Simulation summary

Task: estimate the DFT-r2SCAN result for CaLaPd5Sn2 (P4/mmm).
Answer: average imaginary part of the interband relative permittivity (800–2500 nm) 27

Task: estimate the DFT-r2SCAN result for Y2Ni4AuAs3 (P-4m2).
Answer: average imaginary part of the interband relative permittivity (800–2500 nm) 31

Task: estimate the DFT-r2SCAN result for Ru3PtAl4 (Pmmm).
Answer: average imaginary part of the interband relative permittivity (800–2500 nm) 21

Task: estimate the DFT-r2SCAN result for RuIr6Cu (P4/mmm).
Answer: average imaginary part of the interband relative permittivity (800–2500 nm) 105

Task: estimate the DFT-r2SCAN result for Pd2Au3In (Fddd).
Answer: average imaginary part of the interband relative permittivity (800–2500 nm) 17

Task: estimate the DFT-r2SCAN result for LaMg4Ga2 (P42/mnm).
Answer: average imaginary part of the interband relative permittivity (800–2500 nm) 39

Task: estimate the r²SCAN+rVV10 result for Sr2ScZrAs4 (P2/m).
Answer: average imaginary part of the interband relative permittivity (800–2500 nm) 13

Task: estimate the DFT-r2SCAN result for PdPt5Sb2 (Pbam).
Answer: average imaginary part of the interband relative permittivity (800–2500 nm) 34